Cu1 Mn1 P2 Y1 (No. 119); WC (remark: not the ground state); formation energy per atom: -0.80 eV atom⁻¹
Cu8 Ir1 (No. 139); r2SCAN; average volume per atom: 11.9 A^3/atom
Au1 Cu1 Ni1 Sn2 (No. 156); LDA; stiffness matrix element C33: 240.9 GPa; stiffness matrix element C44: 32.49 GPa; Poisson's ratio (Hill): 0.363; longitudinal wave velocity of the polycrystalline aggregate: 4.050 km/s; polycrystalline transverse sound velocity: 1.880 km/s; Debye characteristic temperature from elastic data: 246.0 K
Ba4As2O (I4mm); r2SCAN; bulk modulus B: 40 GPa